| Formula | Space group | Case | Theory | Remark | Result |
|---|---|---|---|---|---|
| cubic magnesium monoxide (MgO) | Fm3̄m | Ga at the Mg position adjacent to Sc at the Mg position, lowest-energy configuration for each charge state | r2SCAN meta-GGA | the pair may not be bound; not checked against measurements | relaxation volume (charge +2, Fermi level at the valence band top) 5.8 Å³; relaxation volume (charge +2, Fermi level at the conduction band bottom) 25.4 Å³; slope of the formation energy with tensile biaxial strain in the (001) plane (charge +2, Fermi level at the valence band top, minimum over orientations) -89 meV/%; slope of the formation energy with tensile biaxial strain in the (001) plane (charge +2, Fermi level at the valence band top, maximum over orientations) -82 meV/%; slope of the formation energy with tensile strain under uniaxial stress along [110] (charge +2, Fermi level at the valence band top, minimum over orientations) -44 meV/%; slope of the formation energy with tensile strain under uniaxial stress along [110] (charge +2, Fermi level at the valence band top, maximum over orientations) -39 meV/% |
| tetragonal hafnium(IV) silicate (HfSiO₄) | I4₁/amd | C interstitial, in the energetically most favorable arrangement on its migration route | HSE06 hybrid DFT | a rival form or path lies close; not checked against measurements | relaxation volume (charge +4, Fermi level at the valence band top) 10.3 Å³; relaxation volume (charge +4, Fermi level at the conduction band bottom) 26.1 Å³ |